- hafnium copper silicide (HfCuSi2) (P4/nmm, #129): PBEsol (remark: without LO-TO splitting) highest-frequency Γ mode without LO–TO splitting 363 cm^-1
- ordered Cd0.5Zn0.5S0.75Se0.25 (R3m, #160): PET-OMat-S+D3(BJ) (machine-learned potential) C44 17.95 GPa, VRH Poisson's ratio 0.345, speed of sound (longitudinal, polycrystalline) 4.368 km/s, isotropic aggregate VS 2.126 km/s, Debye temperature from elastic constants 249.8 K
- Sr-Pt-Bi compound SrPtBi2 (Cmmm, #65): PBEsol E_form -0.57 eV atom⁻¹
- YZrC2 (P4/mmm): r2SCAN theoretical density 5.841 g/cm^3, average nearest-neighbor distance 2.437 Å, unit-cell edge length a 3.446 Å, c 4.887 Å, ⟨d⟩ from the C site to its 6 NNs 2.439 Å
- SiSe2 (I-42d, #122): PBEsol calculated VBM–CBM gap 2.25 eV; vs experimental value: SiSe2 (phase not stated): band gap 2.4 eV
- Ta-Au-Al compound TaAuAl (P-62m, #189): SevenNet-0 (machine-learned potential) C44 30.23 GPa, VRH Poisson's ratio 0.442, speed of sound (longitudinal, polycrystalline) 3.553 km/s, isotropic aggregate VS 1.142 km/s, Debye temperature from elastic constants 150.8 K
- Zr6InSi (Pm-3): PBEsol density of states within about 0.2 eV of the Fermi energy 1.328 states/eV per atom, Hill shear modulus 45.03 GPa, Hill Young's modulus EH 119.0 GPa, C11 200.3 GPa, C12 66.96 GPa, C44 34.46 GPa
- Mg-Y-Lu-In compound Mg2Y2LuIn (P-3m1, #164), (0001) biaxial strain, ε = -0.75%: PET-OMAD-S (machine-learned potential) strain energy Es 1.136 meV/atom, mean biaxial stress (tension positive) -0.965 GPa
- Fe-Ru-Ga compound FeRu3Ga12 (Amm2, #38), (001) biaxial strain, ε = +3.6%: HSE06 (remark: without LO-TO splitting) highest-frequency Γ mode without LO–TO splitting 340 cm^-1
- Sc-Ti-Ir-Ga compound ScTiIrGa (P4mm, #99): vdW-DF volume per atom 17.5 Å^3/atom
- Rb3ReO4 (I-42m), on the lattice of Cs3ReO4: r2SCAN lowest optical phonon frequency at Γ (imaginary shown as negative) 42.26 cm^-1, average high-frequency dielectric constant 2.821, static refractive index n(0) averaged over directions 1.680
- lead silicide (PbSi3) (Fmm2, #42): vdW-DF2 density of states within about 0.2 eV of the Fermi energy 0.048 states/eV per atom